{"compound": "tetragonal hafnium germanate(101) slab", "space_group": "I41/a", "system": "t_film = 4.4 Å", "method": "r²SCAN", "surface energy [J/m2]": 1.28}
{"compound": "YNi3Si3", "space_group": "I4/mmm", "system": "neutral Si vacancy (4-fold site), 28-atom cell, from the pure elements", "method": "r²SCAN", "formation energy [eV]": 2.37}
{"compound": "rhombohedral nickel selenide", "space_group": "R-3m", "method": "HSE06+D3(BJ)", "density of states within about 0.2 eV of the Fermi level [states/eV per atom]": 0.549, "mean Fermi velocity [10⁵ m/s]": 5.601}
{"compound": "cubic Fe2CoAl(110) slab", "space_group": "F-43m", "system": "t_film = 6.0 Å", "method": "HSE", "theoretical band gap [eV]": 0.00}